1. tetragonal BaLaTi₂N₅ [P4/mmm], +1% uniaxial strain along [001]: DFT (LDA) density of states within about 0.2 eV of the Fermi energy 0.610 states/eV per atom
2. tetragonal CsKNa₂Cd₄P₄ [I4mm], on the lattice of CsKNa2Mg4P4: DFT-r2SCAN average nearest-neighbor distance ⟨d_NN⟩ 2.884 Å, ⟨d⟩ from the Cd site to its 4 NNs 2.712 Å
3. orthorhombic Ca₂HfNb₃Ir₄ [C222]: DFT (LDA) density of states within about 0.2 eV of the Fermi energy 0.400 states/eV per atom
4. tetragonal MgAg₅Al₄ [P4/mmm]: SevenNet-0 (machine-learned potential) formation energy from the elements -0.08 eV atom⁻¹
5. monoclinic SnCd₄S₃Se₂ [C2/m]: PET-OMat-S (machine-learned potential) isotropic shear modulus μ (Hill approximation) 27.97 GPa, E_VRH 72.45 GPa, Poisson's ratio (Voigt–Reuss–Hill average) 0.295, longitudinal sound velocity v_l (polycrystalline) 4.010 km s⁻¹, polycrystalline transverse sound velocity 2.162 km s⁻¹, Debye temperature Θ_D from the average sound velocity 253.3 K
6. orthorhombic WTi₃O₈ [Immm]: DFT-r2SCAN unit cell dimension a 5.948 Å, b lattice parameter 6.537 Å, lattice parameter c 6.630 Å, ρ 5.867 g/cm^3, average nearest-neighbor distance ⟨d_NN⟩ 1.967 Å
7. Mn2HgGa [P4/mmm]: PET-OMat-S (machine-learned potential) formation energy from the elements 0.16 eV atom⁻¹
8. orthorhombic Fe₂Ru₅Si [Pbam]: DFT-r2SCAN (remark: not the ground state) longitudinal sound velocity v_l (polycrystalline) 6.470 km s⁻¹, polycrystalline transverse sound velocity 3.487 km s⁻¹, Debye temperature Θ_D from the average sound velocity 493.4 K
9. monoclinic Zr₄AsSe₅ [C2/m]: DFT-r2SCAN V/N 23.8 A^3/atom
10. Li3Dy [Fm-3m], on the lattice of Mg3Dy: DFT (LDA) total magnetic moment per atom 1.20 μB per atom
11. MoCo5 [Cmmm], +1.5% biaxial strain in the (100) plane: DFT-r2SCAN longest Mo bond length in the first coordination shell 2.618 Å, strain along the (100) plane normal -1.889 %
12. wurtzite CdTe [P6₃mc], +2.4% shear strain between [11-20] and [1-100]: DFT-r2SCAN m_e* 0.09 mₑ [measured: unstrained CdTe (F-43m): electron mass 0.11 m_e (298 K)]
13. tetragonal KAuH₃ [I4/mmm]: DFT-r2SCAN bulk modulus 19 GPa
14. Nb5Cr [P4/mmm]: SCAN+rVV10 V/N 16.7 A^3/atom
15. tetragonal LiZn₂GaS₄ [I-42m]: DFT-HSE06 V/N 19.9 A^3/atom
16. Rb3SbF6 [R3], +2% biaxial strain in the (0001) plane: DFT-HSE06 computed lowest direct bandgap 5.775 eV, strain-induced change in total energy 2.484 meV per atom, ⟨σ_∥⟩ (tension positive) 1.038 GPa
17. Mg5ZnSe3Te3 [P3m1], +1.5% biaxial strain in the (11-20) plane, other dimensions held: TPSSh computed lowest direct bandgap 2.354 eV
18. cubic Zn₂SiSe₄ [Fd-3m]: optPBE-vdW isotropic shear modulus μ (Hill approximation) 17.87 GPa, E_VRH 48.94 GPa, C11 72.33 GPa, C12 57.40 GPa, C44 31.63 GPa, Poisson's ratio (Voigt–Reuss–Hill average) 0.369
19. rhombohedral TiNbZrS₃Se₃ [R3]: r²SCAN+D3(BJ) computed band gap E_g 0.00 eV
20. Mo4HfSiN2 [P-6m2]: vdW-DF3-opt2 density of states within about 0.2 eV of the Fermi energy 0.781 states/eV per atom
21. orthorhombic Sc₃IrGaAl₂SnGe [Ima2]: DFT-r2SCAN V/N 18.4 A^3/atom
22. tetragonal TiMnS₈ [P422]: DFT-PBEsol computed band gap E_g 0.00 eV
23. tetragonal MnAu₉Co₂ [P4/mmm]: OFR2 computed band gap E_g 0.00 eV
24. tetragonal CaFeNiSi₂ [I-4m2], -1% biaxial strain in the (001) plane: DFT-HSE06 strain-induced change in total energy 2.618 meV per atom, ⟨σ_∥⟩ (tension positive) -2.832 GPa